DFT results

compound & space group & system & theory & remark & result \\
\hline
NpOSe & P4/nmm, no. 129 & uniaxial ε_[100] = +2.4%, ε⊥ = 0 & DFT (PBEsol) & doubtful & density of states within about 0.2 eV of the Fermi level 2.026 states/eV per atom; spin polarisation near the Fermi level 99.59 % \\
SnCuNa2Cl6 & R3, no. 146 & pressurized to 1 GPa & DFT (r2SCAN) & - & density of states within about 0.2 eV of the Fermi level 0.205 states/eV per atom \\
Ga4S4SeTe & C2/m, no. 12 & - & hybrid DFT (HSE06) & - & density of states within about 0.2 eV of the Fermi level 0.324 states/eV per atom \\
SiC & P-4m2, no. 115 & - & M06-SX & - & density of states within about 0.2 eV of the Fermi level 0.150 states/eV per atom \\
In3Sc4Te & Cmmm, no. 65 & - & DFT-LDA & - & density of states within about 0.2 eV of the Fermi level 0.720 states/eV per atom \\
Hf2Ir3Ni3 & Pmmm & - & DFT (r2SCAN) & - & density of states within about 0.2 eV of the Fermi level 0.799 states/eV per atom \\
Al4RhNi2 & R-3m, no. 166 & - & DFT (r2SCAN) & - & density of states within about 0.2 eV of the Fermi level 0.221 states/eV per atom \\
Sn6GeSi3 & R3m, no. 160 & (0001) plane strained biaxially by -1.5% & DFT (PBEsol) & doubtful: the k-mesh, or the interpolation on it, may be too coarse & density of states within about 0.2 eV of the Fermi level 0.156 states/eV per atom \\
TiZrTaSe6 & P3m1 & - & r2SCAN+rVV10 & - & density of states within about 0.2 eV of the Fermi level 0.364 states/eV per atom \\
In4LiY5 & P4/mmm, no. 123 & - & DFT-LDA & - & density of states within about 0.2 eV of the Fermi level 0.757 states/eV per atom \\
Co2NbB4 & Immm, no. 71 & - & DFT-LDA & - & density of states within about 0.2 eV of the Fermi level 0.303 states/eV per atom \\
Al2Zn5Ca2 & P4/mmm, no. 123 & in the Ca2Ag5Al2 lattice & rSCAN & doubtful & density of states within about 0.2 eV of the Fermi level 0.384 states/eV per atom \\